Calculated properties

Formula & Case & Method & Remark & Result \\
\hline
(Si2Ga)≡N• dangling bond near the Si3N4/polar Al0.25Ga0.75N interfaces & 1.5 Å into the amorphous Si3N4 from interface 1, the metal face, (0001), of Al0.25Ga0.75N against Si3N4, total charge 0, reaction: N-H + H′2 → N-H′ + HH′ & HSE06 & one path at one site in one model; not checked against measurements & initial-state energy relative to the isolated neutral passivated site and gas-phase H2 0.84 eV; transition-state energy E_TS referenced to the isolated neutral passivated dangling bond and H2(g) 2.34 eV; final-state energy E_FS measured from the neutral passivated site and gas-phase H2 at infinite separation 0.84 eV \\
threefold-coordinated Ga atom with one dangling bond and three N neighbours, near the interface between HfO2 and GaN(0001) & 0.7 Å into the GaN from interface 1, the Ga face, (0001), of GaN against HfO2, total charge 0, reaction: Ga-H + H′2 → Ga-H′ + HH′ & r²SCAN & one path at one site in one model; not checked against measurements & initial-state energy relative to the isolated neutral passivated site and gas-phase H2 0.48 eV; transition-state energy E_TS referenced to the isolated neutral passivated dangling bond and H2(g) 1.99 eV; final-state energy E_FS measured from the neutral passivated site and gas-phase H2 at infinite separation 0.48 eV \\
a Si dangling bond (backed by two Si and one Ge) near the interface of HfO2/SiO2 on Si0.75Ge0.25(001) strained to Si & 0.4 Å into the Si0.75Ge0.25 from interface 1, the upper (001) face of Si0.75Ge0.25 against SiO2, total charge 0, reaction: Si-H + H′2 → Si-H′ + HH′ & RPBE & one path at one site in one model; the same calculation in HSE06 missed its lab check & initial-state energy relative to the isolated neutral passivated site and gas-phase H2 0.00 eV; final-state energy E_FS measured from the neutral passivated site and gas-phase H2 at infinite separation 0.34 eV \\
N dangling bond bonded to three Ga in the Al2O3/GaN(0001) interfacial region & 1.0 Å into the GaN from interface 2, the N face, (000-1), of GaN against Al2O3, total charge 0, reaction: N-H + H′2 → N-H′ + HH′ & HSE06 & one path at one site in one model; not checked against measurements & initial-state energy relative to the isolated neutral passivated site and gas-phase H2 0.82 eV; transition-state energy E_TS referenced to the isolated neutral passivated dangling bond and H2(g) 4.02 eV; final-state energy E_FS measured from the neutral passivated site and gas-phase H2 at infinite separation 0.82 eV \\
Si dangling bond with three Si back-bonds in the near-interface region of Si(001) covered by HfSiO4 & 0.5 Å into the Si from interface 2, the lower (001) face of Si against HfSiO4, total charge 0, reaction: Si-H + H′2 → Si-H′ + HH′ & RPBE & one path at one site in one model; the same calculation in HSE06 missed its lab check & initial-state energy relative to the isolated neutral passivated site and gas-phase H2 0.48 eV; transition-state energy E_TS referenced to the isolated neutral passivated dangling bond and H2(g) 2.77 eV; final-state energy E_FS measured from the neutral passivated site and gas-phase H2 at infinite separation 0.42 eV \\